First-principles data

tetragonal Sr$_{2}$AgAu$_{3}$Bi$_{4}$ (space group No. 115) by r2SCAN+rVV10 => ω$_{p}$ 3.89 eV, rms band velocity at the Fermi level 7.71 ×10⁵ m/s, resistivity–mean free path product (ρλ) 26.7 ×10⁻¹⁶ Ω m², smallest principal plasma frequency 2.48 eV, ħω_p (max) 4.43 eV, electrical resistivity times electron mean free path (ρ·λ) for transport along the best axis 21.2 ×10⁻¹⁶ Ω m²
hexagonal Co$_{2}$Ge (space group No. 194) by r2SCAN meta-GGA => ω$_{p}$ 2.68 eV, rms band velocity at the Fermi level 2.29 ×10⁵ m/s, resistivity–mean free path product (ρλ) 17.2 ×10⁻¹⁶ Ω m², smallest principal plasma frequency 2.66 eV, ħω_p (max) 2.68 eV, electrical resistivity times electron mean free path (ρ·λ) for transport along the best axis 15.4 ×10⁻¹⁶ Ω m²
tetragonal YFeNiSi$_{2}$ (space group No. 119) by r2SCAN meta-GGA => ω$_{p}$ 3.02 eV, rms band velocity at the Fermi level 3.13 ×10⁵ m/s, resistivity–mean free path product (ρλ) 17.3 ×10⁻¹⁶ Ω m², smallest principal plasma frequency 3.01 eV, ħω_p (max) 3.03 eV, electrical resistivity times electron mean free path (ρ·λ) for transport along the best axis 16.8 ×10⁻¹⁶ Ω m²
Sc3NiIn (space group P63/mmc) by r2SCAN meta-GGA => ω$_{p}$ 2.27 eV, rms band velocity at the Fermi level 3.06 ×10⁵ m/s, resistivity–mean free path product (ρλ) 30.7 ×10⁻¹⁶ Ω m², smallest principal plasma frequency 1.90 eV, ħω_p (max) 2.87 eV, electrical resistivity times electron mean free path (ρ·λ) for transport along the best axis 20.1 ×10⁻¹⁶ Ω m²
triclinic Sc$_{2}$FeGa$_{3}$ (space group No. 2) by r2SCAN meta-GGA => ω$_{p}$ 1.75 eV, rms band velocity at the Fermi level 1.92 ×10⁵ m/s, resistivity–mean free path product (ρλ) 34.1 ×10⁻¹⁶ Ω m², smallest principal plasma frequency 1.43 eV, ħω_p (max) 2.13 eV, electrical resistivity times electron mean free path (ρ·λ) for transport along the best axis 25.8 ×10⁻¹⁶ Ω m²
tetragonal Pt$_{5}$AuSi (space group No. 123) by r2SCAN meta-GGA => ω$_{p}$ 6.46 eV, rms band velocity at the Fermi level 6.13 ×10⁵ m/s, resistivity–mean free path product (ρλ) 8.19 ×10⁻¹⁶ Ω m², smallest principal plasma frequency 5.44 eV, ħω_p (max) 6.92 eV, electrical resistivity times electron mean free path (ρ·λ) for transport along the best axis 7.48 ×10⁻¹⁶ Ω m²
orthorhombic SrMg$_{2}$Pd (space group No. 63) by r2SCAN meta-GGA => ω$_{p}$ 4.47 eV, rms band velocity at the Fermi level 5.69 ×10⁵ m/s, resistivity–mean free path product (ρλ) 16.0 ×10⁻¹⁶ Ω m², smallest principal plasma frequency 3.35 eV, ħω_p (max) 5.44 eV, electrical resistivity times electron mean free path (ρ·λ) for transport along the best axis 11.7 ×10⁻¹⁶ Ω m²
orthorhombic Sc$_{3}$ZrTi (space group No. 38) by r2SCAN meta-GGA => ω$_{p}$ 2.28 eV, rms band velocity at the Fermi level 2.32 ×10⁵ m/s, resistivity–mean free path product (ρλ) 23.4 ×10⁻¹⁶ Ω m², smallest principal plasma frequency 1.47 eV, ħω_p (max) 2.94 eV, electrical resistivity times electron mean free path (ρ·λ) for transport along the best axis 14.9 ×10⁻¹⁶ Ω m²
monoclinic Pd$_{8}$In$_{2}$Sb (space group No. 12) by r2SCAN meta-GGA => ω$_{p}$ 5.48 eV, rms band velocity at the Fermi level 6.67 ×10⁵ m/s, resistivity–mean free path product (ρλ) 11.5 ×10⁻¹⁶ Ω m², smallest principal plasma frequency 5.28 eV, ħω_p (max) 5.78 eV, electrical resistivity times electron mean free path (ρ·λ) for transport along the best axis 10.9 ×10⁻¹⁶ Ω m²
orthorhombic K$_{4}$Sb$_{3}$ (space group No. 63) by r2SCAN+rVV10 => ω$_{p}$ 1.34 eV, rms band velocity at the Fermi level 3.35 ×10⁵ m/s, resistivity–mean free path product (ρλ) 93.8 ×10⁻¹⁶ Ω m², smallest principal plasma frequency 0.35 eV, ħω_p (max) 2.20 eV, electrical resistivity times electron mean free path (ρ·λ) for transport along the best axis 35.0 ×10⁻¹⁶ Ω m²
orthorhombic SrGa$_{2}$Ge$_{2}$ (space group No. 62) by r2SCAN meta-GGA => ω$_{p}$ 2.00 eV, rms band velocity at the Fermi level 5.25 ×10⁵ m/s, resistivity–mean free path product (ρλ) 68.7 ×10⁻¹⁶ Ω m², smallest principal plasma frequency 1.36 eV, ħω_p (max) 2.73 eV, electrical resistivity times electron mean free path (ρ·λ) for transport along the best axis 40.9 ×10⁻¹⁶ Ω m²
tetragonal Y$_{5}$Ni$_{2}$Te (space group No. 140) by r2SCAN meta-GGA => ω$_{p}$ 2.05 eV, rms band velocity at the Fermi level 2.35 ×10⁵ m/s, resistivity–mean free path product (ρλ) 29.1 ×10⁻¹⁶ Ω m²
tetragonal Pd$_{4}$Cu (space group No. 139) by r2SCAN meta-GGA => ω$_{p}$ 5.94 eV, rms band velocity at the Fermi level 3.88 ×10⁵ m/s, resistivity–mean free path product (ρλ) 7.42 ×10⁻¹⁶ Ω m², smallest principal plasma frequency 5.54 eV, ħω_p (max) 6.14 eV, electrical resistivity times electron mean free path (ρ·λ) for transport along the best axis 6.59 ×10⁻¹⁶ Ω m²
tetragonal La$_{4}$YSn$_{3}$ (space group No. 140) by r2SCAN meta-GGA => ω$_{p}$ 2.02 eV, rms band velocity at the Fermi level 2.48 ×10⁵ m/s, resistivity–mean free path product (ρλ) 34.9 ×10⁻¹⁶ Ω m², smallest principal plasma frequency 1.66 eV, ħω_p (max) 2.59 eV, electrical resistivity times electron mean free path (ρ·λ) for transport along the best axis 26.7 ×10⁻¹⁶ Ω m²
tetragonal CaIr$_{4}$Si$_{2}$ (space group No. 136) by r2SCAN meta-GGA => ω$_{p}$ 3.22 eV, rms band velocity at the Fermi level 3.58 ×10⁵ m/s, resistivity–mean free path product (ρλ) 19.0 ×10⁻¹⁶ Ω m², smallest principal plasma frequency 2.75 eV, ħω_p (max) 3.99 eV, electrical resistivity times electron mean free path (ρ·λ) for transport along the best axis 12.6 ×10⁻¹⁶ Ω m²
trigonal Ti$_{4}$Al$_{2}$CN (space group No. 164) by r2SCAN meta-GGA => ω$_{p}$ 3.21 eV, rms band velocity at the Fermi level 3.12 ×10⁵ m/s, resistivity–mean free path product (ρλ) 17.0 ×10⁻¹⁶ Ω m², smallest principal plasma frequency 2.38 eV, ħω_p (max) 3.56 eV, electrical resistivity times electron mean free path (ρ·λ) for transport along the best axis 15.1 ×10⁻¹⁶ Ω m²